## MoAs in P-6m2, (11-20) surface, 5.0 Å film
rMS-RPBEl results
remark: doubtful: it includes the strain energy of another functional's geometry
γ_surf: 1.49 J m⁻²